Calculated properties

compound, space group, case, method, remark, result
a-In–Ga–Zn–O with cation ratio In:Ga:Zn = 1:1:4, -, "Zn atom (bonded to 4 O; 2.00 Å from the defect) at an O vacancy (charge +2; the missing O was bonded to 1 In and 3 Zn; nearest metals Zn at 1.8 Å, Zn at 2.0 Å, Zn at 2.2 Å, In at 2.4 Å and Ga at 3.5 Å)", r²SCAN, "not checked against measurements; a learned potential made the glass; without the cell's charged background, about 0.2 eV higher per unit of positive charge; with the core hole its sign may differ", initial-state chemical shift of the Zn 1s binding energy from its mean in the defect-free film 0.88 eV; initial-state Zn 1s core-level shift (CLS) from the same atom's binding energy in the pristine structure 0.69 eV
zircon (ZrSiO4), -, Ba_Si center, r²SCAN with HSE06 band edges + a polaron self-interaction correction, a charge may not be stable; such peaks were too low in GaN, emission peak energy for radiative electron capture in charge state -1 2.29 eV
amorphous Ga-Zn-O with Ga:Zn = 5:1, -, "Ga atom (bonded to 4 O at 1.81 to 1.88 Å) (the highest in coupling of 4 such), non-defective cell, melt-quench realization 6", LAK on r²SCAN geometries, such values missed their lab check; a learned potential made the glass, C_Q (e²qQ/h) of ⁷¹Ga 24.3 MHz
shorted capacitor of polar (Pca21) Hf0.5Zr0.5O2 (001) on Ti-ended TiN(111) and under Al(111), -, "8 cation planes thick, ordered alloy, rock-salt TiN and fcc Al strained to fit the film, abrupt single-domain model, polarization counted from cubic fluorite, polarized toward the top interface, planes counted from the interface that the polarization points away from", r²SCAN+rVV10, not checked against measurements; the top electrode is strained by up to 6.9%; an electrode reconstructed, g(E_F) for cation layer 1 0.20 per eV per cation; g(E_F) for cation layer 2 0.0087 per eV per cation; g(E_F) for cation layer 3 0.00091 per eV per cation; g(E_F) for cation layer 4 7.6e-05 per eV per cation; g(E_F) for cation layer 5 7.1e-05 per eV per cation; g(E_F) for cation layer 6 0.00069 per eV per cation
CoCl2(10-14) with an extra CoCl2 formula unit, -, "ligand transfer Cl* + HCOOH → HCOO* + HCl, which hands HCOO to the added Co atom (originally bonded to 4 Cl), periodic surface cell, 1.49 nm² in area", r²SCAN+rVV10, not checked against measurements, "energy of adsorption before the reaction step (negative if bound) -1.42 eV; reaction energy ΔE = E(separated products) − E(separated reactants) -0.04 eV; E(adsorbed products) − E(separated reactants) -0.35 eV; energy change on desorption of the gaseous product 0.30 eV; ΔE (separated reactants → separated products, most stable surface structure found) -0.20 eV"
surface-hydroxylated (0001) α-Al2O3 (areal density of bridging OH = 15.3 nm⁻²), -, "Si atom (in Cl4Si2; bonded to 3 Cl and Si) of the adsorbed product of the step O-H* + O-Si(SiCl3)Cl2* → (O)2Si(SiCl3)Cl* + HCl (earlier: Si2Cl6 binds at O-H and loses Cl as HCl; SiCl3 = trichlorosilyl), 0.73 nm⁻² coverage", PBEsol ΔSCF on r²SCAN+rVV10 geometries, "its lab check passed, but had no case like this; the product may have lower forms", "E_B(Si 2p3/2) (adsorbate-free surface E_vac = 0, calibrated to one experimental line) 106.90 eV"
NH-terminated TiN(111) (1 ML of NH on the sites of the next N layer), -, "C atom (in C2H6In; bonded to 3 H and In; one of 2 alike) of the adsorbed product of the step N-H* + InMe3 → N-InMe2* + CH4, 1.08 nm⁻² coverage", r²SCAN ΔSCF on r²SCAN+rVV10 geometries, "its lab check passed, but had no case like this; an idealized termination; the product may have lower forms; the hole is probably overscreened in this small cell", "C 1s core-level binding energy (CLBE, Fermi-level reference, aligned to one measured peak) 284.62 eV"
(-111) surface of HfF4, -, "reaction Hf(CH3)3* + F* + CH4(g) → Hf(CH3)4* + HF(g) at a top Hf atom (originally bonded to 6 F), periodic surface cell, 1.78 nm² in area", RPBE//r²SCAN+rVV10, not checked against measurements, reaction energy of the ligand's uptake 3.14 eV
bare Cu(111), -, "reaction C5H5* → C5H4* + H* (ligand's decomposition on a metal; following CpH → C5H5* + H), 0.88 nm² cell", transition-state theory on r²SCAN+rVV10, -, "decadic logarithm of the kinetic constant for passing over the barrier, k in s⁻¹, at 100 °C -10.1; decadic logarithm of the kinetic constant for passing over the barrier, k in s⁻¹, at 200 °C -5.2; decadic logarithm of the kinetic constant for passing over the barrier, k in s⁻¹, at 300 °C -2.0; decadic logarithm of the kinetic constant for passing over the barrier, k in s⁻¹, at 400 °C 0.3"
diamond cubic Si, Fd-3m, "Se_Si-Te_Si pair, charge +1, spin 1/2, about C3v symmetry, nucleus: Si with 4 Si at 2.35 to 2.36 Å, 3.87 Å from the atom with the most spin, mean of 3 alike", DD-PBE0 on HSE06 geometries, probably depends on the cell's size; sensitive to the k-mesh; the isotropic part lacks core polarization, ²⁹Si Fermi contact term -13.9 MHz; anisotropic part b of the silicon-29 hyperfine interaction (where A∥ = a + 2b) -0.64 MHz
cubic Y2O3, Ia-3, "Al_Y-Zr_Y pair, charge 0, spin 1/2, on the Y site with 6 O at a mean 2.28 Å and the Y site with 6 O at a mean 2.28 Å, about C1 symmetry, nucleus: Zr with 6 O at 2.01 to 2.23 Å, part of the defect, 6.01 Å from the atom with the most spin", DD-PBE0 on HSE06 geometries, "not checked against measurements; the sign means little, as η is near 1", C_Q(⁹¹Zr) 29.9 MHz
amorphous Ga-Zn oxide (Ga:Zn = 1:2), -, "Zn atom (bonded to 4 O; 3.07 Å from the defect) at an O vacancy with one H 2.4 Å away (charge -1; as H on metal; the missing O was bonded to 1 Ga and 3 Zn; the metals nearest to the vacant site are Zn at 1.6 Å, Ga at 1.8 Å, Zn at 2.0 Å, Zn at 2.5 Å and Zn at 3.5 Å)", r²SCAN, "such values missed their lab check; a learned potential made the glass; metals trap two of the electrons, and in HSE06 such forms are almost never as stable as charge +1", electric quadrupole interaction constant C_Q(⁶⁷Zn) -23.8 MHz; electric field gradient asymmetry parameter 0.78